First-principles data

[RPBE] Mg at the coincidence interface of Ru(0001) with Si-terminated 3C-SiC(111), one solute atom per 0.76 nm², matched at 4:3 surface cells, rotated by 30°, SiC strained by 1.4% and 1.4% (remark: the same calculation in r2SCAN missed its lab check; an idealized interface, with no sites tried inside the SiC; includes a transfer of charge that parted faces wouldn't have): Rice-Wang change in cleavage work per impurity atom (negative when embrittling), impurity left on the SiC side of the cleaved interface = -0.81 eV
[HSE06 ΔSCF on r2SCAN geometries] monoclinic ZrO₂, hydrogen-strontium pair (Hᵢ–Sr(Zr)), charge -1, atom: Zr with 7 O at 2.13 to 2.19 Å and 1 H at 2.31 Å, 2.3 Å from the defect (remark: such values missed their lab check, which had only other elements): Zr 3d core-level shift relative to the perfect crystal = 0.02 eV
[r2SCAN+rVV10] Ru/Cu(2 ML)/Mo(110) (single adatom, pseudomorphic film) (remark: the adatom is metastable, as it's lower once it enters or rearranges the surface; the adatom is partly embedded, or the surface buckles under it; probably depends on the cell's size; functionals disagree on its spin; the added element's arrangement is assumed): place-exchange energy with a surface atom = 0.003 eV
[r2SCAN+rVV10] hydroxylated α-Al2O3(0001), with 15.3 bridging OH per nm², reaction O-AlMe(OiPr)* + O3 → O-AlMe(OCMe2-OOOH)* (oxidant's insertion; following O-H* + AlMe2(OiPr) → O-AlMe(OiPr)* + CH4; the grafted Al is bonded to one O and one OH of the surface), 1.37 nm² cell (remark: an electron probably moves on adsorption; its electronic state is in doubt; the surface has already gained unpaired spins): difference in zero-point energy between the transition state and the adsorbed state = -0.09 eV, zero-point energy correction to the adsorption energy before reaction = 0.03 eV
[RPBE] TaN (P-62m), ε-phase structure, in tension along [2-1-10], other stresses relaxed (remark: the same calculation in r2SCAN missed its lab check): ideal tensile strength (first maximum of the true stress) = 51.2 GPa
[r2SCAN on HSE06 geometries] monoclinic HfO₂ (P2₁/c, #14), nitrogen-zirconium pair (Nᵢ–Zr(Hf)), charge +2, spin 1/2, about C1 symmetry, nucleus: Zr with 7 O at 2.07 to 2.29 Å and 1 N at 2.40 Å, part of the defect, 2.4 Å from the atom with the most spin (remark: the isotropic part is numerically unsure by about 3 MHz; the isotropic part lacks core polarization; in a test radical the isotropic part was over 25% off the all-electron value): isotropic component of the ⁹¹Zr hyperfine tensor = 6.19 MHz
[LAK on r2SCAN geometries] amorphous indium-zinc oxide (1:3 In:Zn), In atom (bonded to 6 O; 2.58 Å from the defect) at interstitial H (charge +1; as a hydroxyl; nearest metals Zn at 2.3 Å, Zn at 2.5 Å, Zn at 2.5 Å, Zn at 2.5 Å and In at 2.6 Å) (remark: such values missed their lab check, which had only other elements; a learned potential made the glass): nuclear quadrupole interaction constant C_Q(¹¹⁵In) = 157 MHz
[r2SCAN] bixbyite In₂O₃ (Ia3̄, #206), fluorine-carbon pair (F(O)–C(O)), charge +1, C1 symmetry, local vibrational mode: the highest of 3, mainly a stretch of In-C (remark: its lab check passed, but had no case like this): harmonic isotope shift ν(¹³C) − ν(¹²C) for substitution of the defect C atom = -19.4 cm^-1, Δω_harm (¹⁶O → ¹⁸O at an O site 1.58 Å from the defect C) = -5.6 cm^-1
[harmonic transition-state theory on RPBE//rev-vdW-DF2] SiHCl* → SiCl* + H* on the Si/Ti-terminated C54-TiSi₂(131) surface (lattice parameters a < b < c) (remark: further bonds break past the saddle): log10(kf/s⁻¹) at 200 °C = 9.2, log10(kf/s⁻¹) at 300 °C = 9.9, log10(kf/s⁻¹) at 400 °C = 10.4, base-10 logarithm of the per-site reverse rate constant in s⁻¹ at 300 °C and unit coverages = 11.4
[transition-state theory with Eckart tunneling on PBE0-D3(BJ)//ωB97X-D3(BJ)] protonolysis reaction InF₃ + CH₃C(O)OH → In(CH₃C(O)O)F₂ + HF in the gas phase (remark: the same calculation in ωB97M-V missed its lab check on rates; in ωB97M-V at 300 °C it's limited by collisions, so only an upper bound; overstated, as the saddle lies below the reactants): log10 of the high-pressure-limit rate constant (cm³ molecule⁻¹ s⁻¹) at 100 °C = -9.5, log10 of the high-pressure-limit rate constant (cm³ molecule⁻¹ s⁻¹) at 200 °C = -9.4, log10 of the high-pressure-limit rate constant (cm³ molecule⁻¹ s⁻¹) at 300 °C = -9.4, log10 of the high-pressure-limit rate constant (cm³ molecule⁻¹ s⁻¹) at 400 °C = -9.4
[r2SCAN] Y substituted at the W position in non-crystalline W₃₉Si₂₃N₃₈, mean over sites (remark: not checked against measurements; a learned potential made the glass): E_f of the substitutional defect relative to bulk Y and bulk W = -1.43 eV
[LC-ωPBE-D3(BJ)/SMD//B3LYP-D4] the aqueous cleavage of the Ge-O bond of GeH(SiH3)2-OH (a cluster model of SiGe) by H3PO4, 3 further explicit waters, etchant at 1 mol/L, associative path (remark: this method missed its lab check; the change with temperature is unreliable): decadic logarithm of the Eyring–Polanyi rate per bond in s⁻¹ at 80 °C with etchant at 1 mol dm⁻³ = 5.5, decadic logarithm of the Eyring–Polanyi rate per bond in s⁻¹ at 160 °C with etchant at 1 mol dm⁻³ = 5.1
[PBE0-D3(BJ)//ωB97X-D3(BJ)] Al(C₂H₅)₃···F pre-reaction complex for gas-phase abstraction leading to Al(C₂H₄)(C₂H₅)₂ + HF, doublet (remark: not checked against measurements): enthalpy relative to the separated reactants at 298 K = -386.6 kJ mol⁻¹
[LC-ωPBE-D3(BJ)/SMD//B3LYP-D4] Si–H bond breaking in the silicon cluster model SiH(SiH₃)₂–H by the OH⁻ anion and N(CH₃)₄⁺ cation in aqueous solution, 3 further explicit waters, etchant at 1 mol/L, its parts already together, associative path (remark: this method missed its lab check; the change with temperature is unreliable; rough, as its top isn't a saddle): log10 of the per-bond transition state theory rate in s⁻¹ at 80 °C with 1 M preformed etchant complex = 0.5
[r2SCAN with a full core hole] amorphous oxide with a metal composition of In:Ga:Zn = 1:2:1, O atom (neighbours Ga at 1.83 Å (which has 5 O), Ga at 1.89 Å (5 O), In at 2.24 Å (6 O)), defect-free, quenched sample 8, 1 eV broadening, energy scale calibrated to ZnO's measured peak (remark: not checked against measurements; a learned potential made the glass): X-ray absorption cross-section σ at O K-edge peak 1 of 2 = 0.96 Mb, oxygen K-edge photoabsorption cross section at peak 2 of 2 = 1.08 Mb
[r2SCAN] additional H atom in a-W₂C, in one cell, at the highest saddle of the easiest endless path, with nearby atoms W 1.76, W 1.77, W 1.81 Å away (remark: a learned potential made the glass): imaginary mode frequency of H, lowest of three, host atoms frozen = 840 cm^-1, vibrational wavenumber of H in the frozen host (intermediate of three modes) = 1785 cm^-1, vibration frequency of the stiffest of the three hydrogen modes in a static host = 1913 cm^-1